crystal; case; functional; remark; share of the named motion in the band [%]
hydroxylated (101) face of α-cristobalite SiO₂ with 4.9 OH nm⁻² present as single silanols; "band of the O-C stretch of CH3 bonded to O (the 2nd highest in wavenumber of 3 such; one mode per cell) at the reacting site after the step O-H* + Hf(OMe)4 → O-Hf(OMe)3* + MeOH, supercell cross-section 1.6 nm²"; r²SCAN+rVV10; the product may have lower forms; 76
HfO₂(1̄11) (monoclinic, hydroxylated, terminal OH 2.3/nm², bridging OH 2.3/nm²); "band of the antisymmetric Hf-O stretch of O bonded to three Hf and Mo (mixed with the Mo-O stretch of O bonded to three Hf and Mo; the highest in wavenumber of 3 such; one mode per cell) at the reacting site after the step O-MoF5* + H2O → O-MoF4(OH)* + HF (earlier: MoF6 binds at O-H and loses F as HF), supercell cross-section 1.3 nm²"; r²SCAN+rVV10; "other bonds also changed, which the equation doesn't show; the product may have lower forms; less sure, as it couples to atoms that were held"; 56